Task: estimate the PBE0-D3(BJ)//ωB97X-D3(BJ) result for gas-phase InCl$_2$(hfac) → InCl$_2$ + hfac (hfac: hexafluoroacetylacetonato) (remark: not checked against measurements).
Answer: BDE at 0 K 3.65 eV

Q: What does CCSD(T)//ωB97X-D3(BJ) give for the gas-phase dissociation PMe2(OiPr) → PMe(OiPr) + CH3 (remark: not checked against measurements)?
A: The BDE at 0 K is 3.02 eV.

Q: What does CCSD(T)//ωB97X-D3(BJ) give for the gas-phase dissociation AcOtBu → (CH3)3COCO + CH3 (parent molecule: tert-butyl acetate) (remark: not checked against measurements)?
A: The BDE at 0 K is 3.92 eV.

Q: What does r2SCAN-D4//ωB97X-D3(BJ) give for the gas-phase dissociation NiCl2(tmeda) → NiCl2 + tmeda (tmeda: tetramethylethylenediamine) (remark: not checked against measurements)?
A: The BDE at 0 K is 2.32 eV.

Q: What does r2SCAN-D4//ωB97X-D3(BJ) give for the removal of NiPr$_2$ from gaseous WF$_5$(NiPr$_2$) to leave WF$_5$ (remark: not checked against measurements)?
A: The BDE at 0 K is 3.17 eV.

Q: What does B2GP-PLYP-D3(BJ)//ωB97X-D3(BJ) give for the gas-phase dissociation WO2(NEt2)2 → WO(NEt2)2 + O (remark: not checked against measurements)?
A: The BDE at 0 K is 7.33 eV.

Q: What does PBE0-D3(BJ)//ωB97X-D3(BJ) give for gas-phase ZrCl$_3$(hfac) → ZrCl$_3$ + hfac (hfac: hexafluoroacetylacetonato) (remark: not checked against measurements)?
A: The BDE at 0 K is 5.01 eV.

Q: What does r2SCAN-D4//ωB97X-D3(BJ) give for the gas-phase dissociation SbCl3(NMe3) → SbCl3 + NMe3 (remark: not checked against measurements)?
A: The BDE at 0 K is 0.63 eV.

Task: estimate the ωB97M-V//ωB97X-D3(BJ) result for the gas-phase dissociation Sc(NH2)(NEtMe)2 → Sc(NEtMe)2 + NH2 (remark: not checked against measurements).
Answer: BDE at 0 K 4.38 eV

Q: What does CCSD(T)//ωB97X-D3(BJ) give for the gas-phase dissociation Si(NEtMe)(OMe)2 → Si(NEtMe)(OMe) + OCH3 (remark: not checked against measurements)?
A: The BDE at 0 K is 2.78 eV.

Task: estimate the ωB97M-V//ωB97X-D3(BJ) result for the gas-phase dissociation TiH(iPr)3 → TiH(iPr)2 + iPr (remark: not checked against measurements).
Answer: BDE at 0 K 2.25 eV

Q: What does ωB97M-V//ωB97X-D3(BJ) give for the gas-phase dissociation MnCp(CO)(NCMe) → MnCp(CO) + MeCN (NCMe: acetonitrile) (remark: not checked against measurements; a ground state's spin is unsure)?
A: The BDE at 0 K is 0.54 eV.

Task: estimate the r2SCAN-D4//ωB97X-D3(BJ) result for the gas-phase dissociation MgCpPh → MgPh + Cp (remark: not checked against measurements).
Answer: BDE at 0 K 3.46 eV

Q: What does ωB97M-V//ωB97X-D3(BJ) give for the gas-phase dissociation Ti(GeH3)(NMe2)3 → Ti(NMe2)3 + GeH3 (remark: not checked against measurements)?
A: The BDE at 0 K is 2.37 eV.

Task: estimate the ωB97M-V//ωB97X-D3(BJ) result for the removal of CO from gaseous Cr(CO)$_4$(NH$_3$) to leave Cr(CO)$_3$(NH$_3$) (remark: not checked against measurements).
Answer: BDE at 0 K 1.36 eV

Task: estimate the ωB97M-V//ωB97X-D3(BJ) result for the gas-phase dissociation WO2(OtBu)2 → WO2(OtBu) + OtBu (remark: not checked against measurements).
Answer: BDE at 0 K 4.78 eV